Calculated properties

Crystal  Symmetry  System  Functional  Result
Ti29N31  P4/mmm  -  DFT (r2SCAN)  formation energy -1.86 eV per atom
In3Te4 (indium telluride)  R-3m, No. 166  -  r2SCAN+rVV10  bulk modulus 34 GPa
InAlSe3 (indium aluminum selenide)  Cc, No. 9  -  DFT (r2SCAN)  density 4.59 g/cm³; energy above competing phases 16 meV/atom; cohesive energy 3.56 eV/atom
Ga2Nb5N4 (gallium niobium nitride)  P-6m2, No. 187  spin polarisation off  DFT (r2SCAN)  density 7.84 g/cm³; cohesive energy 6.16 eV/atom; states at Fermi level 0.228 per eV per atom
Zn2Al4Cr3Te12 (zinc aluminum chromium telluride)  C2/m, No. 12  -  r2SCAN+rVV10  density 5.19 g/cm³; energy above competing phases 9 meV/atom; cohesive energy 3.35 eV/atom; states at Fermi level 0.33 per eV per atom
Ba2ZnSi3 (barium zinc silicide)  P6/mmm, No. 191  -  r2SCAN+rVV10  bulk modulus 57 GPa
Co4SiSb2(0001)  P6_3/mmc, No. 194  -  DFT (r2SCAN)  work function 3.70 eV
Mn2GeSi4O12  P-1, No. 2  -  r2SCAN+U+rVV10  shear modulus 34 GPa; Young's modulus 89 GPa
ZrTaN2  P63/mmc  interstitial H  DFT (r2SCAN)  binding energy of one added H atom -1.29 eV; volume that one added H atom takes up 2.7 Å³; change of the cell's net moment with one H atom added 0.00 μB
Sr3GaN3 (strontium gallium nitride)  P6_3/m, No. 176  (10-12) face  r2SCAN+rVV10  surface energy 0.93 J/m²
Ti3O2N2  R-3m, No. 166  -  DFT (r2SCAN)  shear modulus 51 GPa; Young's modulus 128 GPa
Sc4Ta2C5 (scandium tantalum carbide)  P-3m1, No. 164  -  DFT (r2SCAN)  density 6.89 g/cm³; energy above competing phases 52 meV/atom; cohesive energy 7.08 eV/atom; states at Fermi level 0.25 per eV per atom